Computed values

Crystal, Space group, System, experiment, Functional, Remark, Result
γ-Mg2O4Si, -, +3% biaxial strain parallel to (110), -, rigid-ion Morse (force field), -, "energy relative to the unstrained cell 17.93 meV/atom; mean in-plane stress, positive in tension 9.478 GPa"
GaLiTe2, #156, -, -, PET-OMat-S (machine-learned potential), -, formation energy -0.43 eV per atom
Cu4YZn2, #139, +0.75% biaxial strain parallel to (001), -, hybrid DFT (HSE06), -, volume 15.2 Å³ per atom
In3GaAs2NSb, Cm, -, -, SevenNet-0 (machine-learned potential), doubtful: the cell and its end members may not have kept one structure, energy of mixing from In3GaAs3Sb and In3GaN3Sb in the Cm structure 116.6 meV/atom
GaAl4P2As3, I-4m2, -0.75% uniaxial strain along [110], -, rev-vdW-DF2, -, volume 22.1 Å³ per atom
Ge2SeTe, R3m, +1.5% uniaxial strain along [1-100], -, rVV10, -, lowest optical phonon at the zone centre (negative if imaginary) 43.70 cm⁻¹
L12 CuPt3, #221, -, -, HISS, -, theoretical band gap 0.00 eV
CrMgO2, #123, -, -, LDA+SOC, not the ground state, magnetic moment 0.91 μB per atom
Cd7SeTe6, R3m, -, -, DFT (r2SCAN), -, electron effective mass 0.10 electron masses
Ag2LiS4Sb, #82, uniaxial strain ∥ [110]: +0.5%, -, PBEsol+D3(BJ), -, theoretical band gap 0.83 eV
Lu2RhZr, #123, keeping the Hf2ZrRh lattice, -, PET-OMat-S (machine-learned potential), without LO-TO splitting, highest zone-center phonon 155 cm⁻¹
ordered Ge0.5Sn0.5Te0.5Se0.5, #8, -, -, hybrid DFT (HSE06), -, theoretical band gap 0.56 eV
Cu2CdGeS4, I-42m, -, -, DFT (PBEsol), -, electron effective mass 0.08 electron masses
BaAg2TiF8, P2/m, -1.5% biaxial strain in the (100) plane, -, DFT (PBEsol), -, volume 15.4 Å³ per atom
S3Se3SiSn2, #156, keeping the Sn2GeS3Se3 lattice, -, rVV10, without LO-TO splitting, highest zone-center phonon 410 cm⁻¹
Si3Ti2V, #38, at 12 GPa, -, HISS, -, theoretical band gap 0.00 eV
PdZn3, #194, -, -, r2SCAN+SOC, -, density of states within about 0.2 eV of the Fermi level 0.275 states/eV per atom
ordered GaP0.25As0.5Sb0.25, #25, -, -, r2SCAN+rVV10, doubtful: it includes the strain energy of another functional's geometry, formation energy -0.36 eV per atom
ordered Ta2Ge0.5Si0.5N, #187, -, -, DFT (PBEsol), without LO-TO splitting, highest zone-center phonon 537 cm⁻¹
ordered SrS0.5Se0.5, #123, -0.75% biaxial strain parallel to (110), -, optB86b-vdW, -, "energy relative to the unstrained cell 1.432 meV/atom; mean in-plane stress, positive in tension -0.998 GPa"
Mg4Pt2GaSi, P-6m2, -, -, DFT (PBEsol), -, phonon-limited resistivity at 300 K 7.7 μΩ cm
Al5P2AsBi2, C2, -, -, DFT (r2SCAN), -, density 4.579 g/cm³; mean distance to the nearest neighbour 2.464 Å; lattice constant a 13.04 Å; lattice constant b 5.856 Å; lattice constant c 9.230 Å; β of the conventional cell 134.8 °
BaCaOSe, #186, -, -, BEEF-vdW, -, theoretical smallest direct gap 3.043 eV
CGeSi10, #156, -1% biaxial strain parallel to (0001), -, DFT (PBEsol), -, volume 18.3 Å³ per atom
ordered HfPtGe0.5Sn0.5, #160, -, -, PET-MAD-S 1.6 (machine-learned potential), -, shear modulus (Hill average) 54.09 GPa; Young's modulus (Hill average) 143.9 GPa; elastic constant C11 219.9 GPa; elastic constant C12 104.7 GPa; elastic constant C13 97.84 GPa; elastic constant C33 231.4 GPa
Nb8Cu, I4/mmm, -, -, DFT (r2SCAN), -, volume 17.4 Å³ per atom
rhombohedral FeLaO3, -, -2.4% biaxial strain parallel to (0001), "unstrained FeLaO3 (orthorhombic perovskite, Pnma): saturation moment per atom 0.0088 μB (single crystal, in a saturating field, weak ferromagnetic moment of canted antiferromagnet, bulk)", r2SCAN+rVV10, -, magnetic moment 0.91 μB per atom
CaO6PtSrTi, #82, -, -, hybrid DFT (HSE06), -, highest zone-centre vibration of the computed cell 835.3 cm⁻¹
ThCdNAs, R-3m, -, -, TM, doubtful: it includes the strain energy of another functional's geometry, formation energy -1.07 eV per atom
O4ScTa, #119, uniaxial strain ∥ [001]: -2.25%, -, DFT (PBEsol), -, lowest optical phonon at the zone centre (negative if imaginary) 102.8 cm⁻¹; mean lattice thermal conductivity at 300 K 13.96 W/(m K); lattice thermal conductivity across the c axis at 300 K 18.69 W/(m K); mean lattice thermal conductivity at 300 K with a single isotope of each element 13.97 W/(m K)
NbSeTe3W, #156, -, -, rVV10, -, volume 26.1 Å³ per atom
MoNiTi2, #123, -, -, rev-vdW-DF2, -, formation energy -0.29 eV per atom